Compound & System & Functional & Remark & Result \\
\hline
interfacial C at coincident Cu(111)/W(110) & solute coverage 1 atom per 1.11 nm², 10:8 coincidence cell, 5.3° rotation, W strained -0.3% and -2.3% & r²SCAN & this method missed its lab check; an idealized interface, with no sites tried inside the W; the conductor would break within itself first & Rice-Wang change in work of separation per solute atom, solute on the Cu fracture surface (negative if embrittling) 1.61 eV; change in work of separation per area for cleavage that leaves the solute on copper 0.23 J/m^2 \\
Mn in place of Co at the Σ3 (112)[1-10] symmetric tilt boundary of CaF2-structure CoSi2 & 1.04 nm² per solute atom & r²SCAN & not checked against measurements; the fracture surfaces are metastable; the host has moments that may be an artifact & Rice-Wang strengthening energy per solute atom (positive = strengthening, negative = embrittling), solute left at its as-cleaved site -0.58 eV; Δ(2γ_int), solute left at its as-cleaved site -0.09 J/m^2; E(solute at its as-cleaved free-surface site) − E(solute substituted in bulk CoSi2) -1.30 eV \\
Si→Co substitution at the coincident-site-lattice interface of C54 TiSi2(001) and cubic 3C-SiC(111) (Si-terminated) & 1 solute atom/0.59 nm², supercell matching 3:7 surface cells, rotation θ = 10.7°, ε(SiC) = 1.6%, 1%, with a < b < c & r²SCAN & this method missed its lab check; an idealized interface, with no sites tried inside the SiC; includes a transfer of charge that parted faces wouldn't have & Δ(2γ_int) per solute atom in the Rice-Wang model, solute on the SiC fracture surface (negative = embrittling) 2.13 eV; areal change in work of separation caused by the solute (negative if embrittling), solute on the SiC fracture surface 0.58 J/m^2 \\
silver at the coincidence-site-lattice interface between ruthenium (0001) and titanium (0001) & solute coverage 1 atom per 1.01 nm², 16:13 coincidence cell, 13.9° rotation, Ti strained 2.2% and 2.2% & r²SCAN & this method missed its lab check; an idealized interface, with no sites tried inside the Ti; a lower structure may exist; the conductor would break within itself first & Rice-Wang change in work of separation per solute atom, solute on the Ti fracture surface (negative if embrittling) -1.25 eV; change in work of separation per area for cleavage that leaves the solute on titanium -0.20 J/m^2 \\
interstitial N at the coincidence interface of tetragonal MoSi2(110) with β-Si3N4(0001) & one solute atom per 0.53 nm², matched at 3:1 surface cells, rotated by 29.9°, Si3N4 strained by 3.1% and 2.8% & r²SCAN & this method missed its lab check; an idealized interface, with no sites tried inside the Si3N4; the fracture surfaces are metastable & Δ(2γ_int) per solute atom in the Rice-Wang model, solute on the MoSi2 fracture surface (negative = embrittling) 0.10 eV; areal change in work of separation caused by the solute (negative if embrittling), solute on the MoSi2 fracture surface 0.03 J/m^2 \\
fcc Au Σ11 (113)[1-10] symmetric tilt grain boundary containing S solute & 0.71 nm² per solute atom & r²SCAN & only its sign was checked against measurements & Δ(2γ_int) per solute atom in the Rice-Wang model, solute at its most stable site on either fracture surface (negative = embrittling) -1.67 eV; work of separation with solute minus that without, per area (solute at the most stable site of either fracture surface) -0.38 J/m^2 \\
Pt solute at the Σ3 (112)[1-10] STGB in fcc Cu & 0.63 nm² per solute atom & PBEsol & only its sign in r2SCAN was checked against measurements & Δ(2γ_int) per solute atom in the Rice-Wang model, solute at its most stable site on either fracture surface (negative = embrittling) 0.02 eV \\
Ti substituting for Ni at the coincidence interface of NiAl(110) with Ru(0001) & one solute atom per 0.93 nm², matched at 8:15 surface cells, rotated by 30°, Ru strained by -0.2% and -2.2% & PBEsol & the same calculation in r2SCAN missed its lab check; an idealized interface, with no sites tried inside the Ru; the conductor would break within itself first & Δ(2γ_int) per solute atom in the Rice-Wang model, solute on the NiAl fracture surface (negative = embrittling) 1.00 eV \\
substitutional S on Ni sites at the NiAl(110)/O-terminated α-quartz SiO2(0001) coincidence interface & areal solute density 1/1.74 nm⁻², commensurate 15:8 surface cells, θ = 30°, ε(SiO2) = 2.9%, 0.8% & PBEsol & the same calculation in r2SCAN missed its lab check; an idealized interface, with no sites tried inside the SiO2; the partner has distorted; the fracture surfaces are metastable; a lower, rearranged form isn't counted; the conductor would break within itself first; the bare oxygen-rich face may have a lower form & Δ(2γ_int) per solute atom in the Rice-Wang model, solute on the NiAl fracture surface (negative = embrittling) -1.07 eV \\
Mn substituted for Si at the (211) twin boundary of C11b-type MoSi2 & 0.85 nm² per solute atom & PBEsol & not checked against measurements & Δ(2γ_int) per solute atom in the Rice-Wang model, solute at its most stable site on either fracture surface (negative = embrittling) 0.44 eV \\
W at the Cu/TiN coincidence phase boundary with (111) planes facing each other and Ti-terminated TiN & areal solute density 1/0.66 nm⁻², commensurate 4:3 surface cells, θ = 30°, ε(TiN) = -2.4%, -2.4% & r²SCAN & this method missed its lab check; an idealized interface, with no sites tried inside the TiN; the conductor would break within itself first & Δ(2γ_int) per solute atom in the Rice-Wang model, solute on the TiN fracture surface (negative = embrittling) 1.63 eV; areal change in work of separation caused by the solute (negative if embrittling), solute on the TiN fracture surface 0.39 J/m^2 \\
Ar at the coincidence interface of Mo(001) with TiN(001) & one solute atom per 0.79 nm², matched at 8:9 surface cells, rotated by 45°, TiN strained by -0.7% and -0.7% & PBEsol & the same calculation in r2SCAN missed its lab check; an idealized interface, with no sites tried inside the TiN; a lower, rearranged form isn't counted & Rice-Wang change in work of separation per solute atom, solute on the Mo fracture surface (negative if embrittling) -4.84 eV \\
W_Ni at the CSL interface between NiAl(110) and wurtzite AlN(000-1) with N termination of the AlN & areal solute density 1/0.93 nm⁻², commensurate 8:11 surface cells, θ = 12.4°, ε(AlN) = 3.7%, -2.7% & r²SCAN & this method missed its lab check; an idealized interface, with no sites tried inside the AlN; the conductor would break within itself first & Δ(2γ_int) per solute atom in the Rice-Wang model, solute on the NiAl fracture surface (negative = embrittling) -0.49 eV; areal change in work of separation caused by the solute (negative if embrittling), solute on the NiAl fracture surface -0.08 J/m^2 \\
Cl on an interfacial Si site (coincidence interface, Si-terminated NiSi2(111) / Ta-terminated WC-type TaN(0001)) & areal solute density 1/0.88 nm⁻², commensurate 7:12 surface cells, θ = 10.9°, ε(TaN) = -1%, -1% & RPBE & the same calculation in r2SCAN missed its lab check; an idealized interface, with no sites tried inside the TaN; the conductor would break within itself first & Δ(2γ_int) per solute atom in the Rice-Wang model, solute on the TaN fracture surface (negative = embrittling) -4.16 eV \\
interfacial Al at coincident Mo(110)/Ti(0001) & solute coverage 1 atom per 1.05 nm², 15:14 coincidence cell, 0.4° rotation, Ti strained 1.4% and -0.6% & RPBE & the same calculation in r2SCAN missed its lab check; an idealized interface, with no sites tried inside the Ti; the partner has distorted; a lower, rearranged form isn't counted; may depend strongly on the coverage; the host has moments that may be an artifact & Rice-Wang change in work of separation per solute atom, solute on the Mo fracture surface (negative if embrittling) -0.37 eV \\
Ir at the Σ19 (116)[1-10] symmetric tilt grain boundary in bcc Mo & 0.61 nm² per solute atom & PBEsol & only its sign in r2SCAN was checked against measurements & Rice-Wang strengthening energy per solute atom (positive = strengthening, negative = embrittling), solute left at its as-cleaved site 0.39 eV \\